rev-vdW-DF2 gives solid Nb(C2H6Se)Cl5 (C2H6Se has SMILES C[Se]C) (molecular crystal, space group Cmc21, 2 formula units per primitive cell) (remark: this method missed its lab check on differences between like compounds) a change in zero-point energy on sublimation of -1.8 kJ/mol.
r²SCAN+rVV10 with HSE06 band edges gives Sn on As's site in zinc-blende InAs (F-43m) (remark: a lower state may be missing; this method missed its lab check) a highest stable charge of 1 e.